{"compound": "Zn2Si2As3P", "space_group": "C2", "system": "missing As atom (VAs), Wyckoff site 4c, atomic coordinates 0.25, 0.76, 0.26", "method": "r2SCAN with HSE06 band edges", "charge-state transition level (+/0) referenced to the VBM [eV]": 0.65, "charge-state transition level (+/0) under the CBM [eV]": 1.14, "charge-state transition level (0/-) referenced to the VBM [eV]": 0.77, "charge-state transition level (0/-) under the CBM [eV]": 1.02, "charge-state transition level (-/2-) referenced to the VBM [eV]": 1.44, "charge-state transition level (-/2-) under the CBM [eV]": 0.35}